Calculated properties

formula	system	theory	remark	result
isolated slab with 5 metal-atom layers built from bulk ferroelectric Pca21 Hf0.5Zr0.5O2 in the (111) orientation	polar axis along c, alternating Hf and Zr planes, 1 H2O adsorbed on each surface and 1 H⁺ transferred from the positive to the negative surface per 45 Å² cell	one-shot HSE06 on r2SCAN+rVV10 orbitals and geometries	not checked against measurements; sensitive to the arrangement of H; the k-mesh can miss a band edge	surface ionization energy at the positive end of the polarization 7.35 eV; ionization potential of the negatively polarized surface 6.66 eV; EA (positive polar face) 1.99 eV; electron affinity of the negative polar surface 1.31 eV; calculated E_gap (counting any surface states) 5.35 eV
vacuum-separated HfO2 (110) slab containing 8 cation layers and constructed from the monoclinic structure (space group P21/c)	ε_xx = ε_yy = -3%, clean slab	one-shot HSE06 on r2SCAN+rVV10 orbitals and geometries	this method missed its lab check; the k-mesh can miss a band edge	ionisation potential from the bulk valence band maximum averaged over the two faces 7.19 eV